Computed values

half-Heusler ZrPdPb, temperature: 900, bands: hse06, carriers: holes, doping: 19 | strained cells' levels (r2SCAN, without spin-orbit coupling) | holes' deformation potential: 1.5 eV